gold dioxide (space group P42/mnm, no. 136) / MACE-MPA-0 (machine-learned potential) (remark: doubtful: it includes the strain energy of another functional's geometry) / energy relative to the Cmcm structure -159.2 meV/atom
indium monoiodide (space group P63/mmc, no. 194) / PBEsol / energy relative to the Cmcm structure 123.7 meV/atom